{"compound": "gas-phase dissociative electron attachment e⁻ + WCl5(NCMe) → WCl4(NCMe) + Cl⁻", "system": "NCMe: acetonitrile", "method": "r2SCAN-D4//ωB97X-D3(BJ)", "remark": "not checked against measurements", "Eth (thermochemical, 0 K) [eV]": -0.80}
{"compound": "gas-phase dissociative electron attachment e⁻ + SiCl3(OMe) → SiCl3 + OCH3⁻", "method": "r2SCAN-D4//ωB97X-D3(BJ)", "remark": "not checked against measurements", "Eth (thermochemical, 0 K) [eV]": 3.27}
{"compound": "the gas-phase dissociative ionization e⁻ + PbH3 → PbH2 + H⁺ + 2 e⁻", "method": "B2GP-PLYP-D3(BJ)//ωB97X-D3(BJ)", "remark": "not checked against measurements", "Eth (thermochemical, 0 K) [eV]": 14.78}
{"compound": "gas-phase dissociative electron attachment e⁻ + Zr(allyl)Cl3 → ZrCl3 + allyl⁻", "method": "PBE0-D3(BJ)//ωB97X-D3(BJ)", "remark": "not checked against measurements", "Eth (thermochemical, 0 K) [eV]": 2.28}
{"compound": "reaction TeOCl(g) + e⁻ → TeO⁺(g) + Cl⁻(g) + e⁻", "method": "CCSD(T)//ωB97X-D3(BJ)", "remark": "not checked against measurements", "Eth (thermochemical, 0 K) [eV]": 8.14}
{"compound": "dissociative ionization of gas-phase SeO2(OH) by electron impact to give SeO(OH)⁺ + O + 2e⁻", "method": "r2SCAN-D4//ωB97X-D3(BJ)", "remark": "not checked against measurements", "Eth (thermochemical, 0 K) [eV]": 11.84}
{"compound": "the gas-phase ion-pair formation e⁻ + BCl2(NCO) → BCl(NCO)⁺ + Cl⁻ + e⁻", "method": "B2GP-PLYP-D3(BJ)//ωB97X-D3(BJ)", "remark": "not checked against measurements", "Eth (thermochemical, 0 K) [eV]": 8.39}
{"compound": "the gas-phase dissociative electron attachment e⁻ + SbCl2(OEt) → SbCl(OEt)⁻ + Cl", "method": "B2GP-PLYP-D3(BJ)//ωB97X-D3(BJ)", "remark": "not checked against measurements", "Eth (thermochemical, 0 K) [eV]": 2.07}
{"compound": "Br atom elimination from CrOBr2 upon gas-phase electron capture to leave the CrOBr⁻ anion", "method": "ωB97M-V//ωB97X-D3(BJ)", "remark": "not checked against measurements; unsure, as CCSD(T) disagrees", "Eth (thermochemical, 0 K) [eV]": 0.80}
{"compound": "the gas-phase dissociative ionization e⁻ + ZrH2Cl → ZrH2 + Cl⁺ + 2 e⁻", "method": "ωB97M-V//ωB97X-D3(BJ)", "remark": "not checked against measurements; a structure keeps a stray imaginary mode", "Eth (thermochemical, 0 K) [eV]": 18.34}
{"compound": "the gas-phase dissociative electron attachment e⁻ + TiH3(SH) → TiH3⁻ + SH", "method": "ωB97M-V//ωB97X-D3(BJ)", "remark": "not checked against measurements; unsure, as CCSD(T) disagrees", "Eth (thermochemical, 0 K) [eV]": 1.89}
{"compound": "gas-phase ion-pair formation e⁻ + Zn(allyl)Cl → ZnCl⁻ + allyl⁺ + e⁻", "method": "ωB97M-V//ωB97X-D3(BJ)", "remark": "not checked against measurements", "Eth (thermochemical, 0 K) [eV]": 8.34}
{"compound": "gas-phase SiH(NH2)⁺ production via e⁻ + SiH(NH2)2 → SiH(NH2)⁺ + NH2 + 2e⁻", "method": "PBE0-D3(BJ)//ωB97X-D3(BJ)", "remark": "not checked against measurements", "Eth (thermochemical, 0 K) [eV]": 11.20}
{"compound": "gas-phase ion-pair formation e⁻ + BH2Me → BHMe⁺ + H⁻ + e⁻", "method": "ωB97M-V//ωB97X-D3(BJ)", "remark": "not checked against measurements", "Eth (thermochemical, 0 K) [eV]": 10.55}
{"compound": "the gas-phase dissociative ionization e⁻ + HfCp2(OH)2 → HfCp2(OH) + OH⁺ + 2 e⁻", "method": "PBE0-D3(BJ)//ωB97X-D3(BJ)", "remark": "not checked against measurements", "Eth (thermochemical, 0 K) [eV]": 17.61}
{"compound": "OH⁻ formation from (CF3)2CHOH by gas-phase DEA with loss of neutral CF3CHCF3", "system": "parent molecule: hexafluoroisopropanol", "method": "ωB97M-V//ωB97X-D3(BJ)", "remark": "not checked against measurements", "Eth (thermochemical, 0 K) [eV]": 2.36}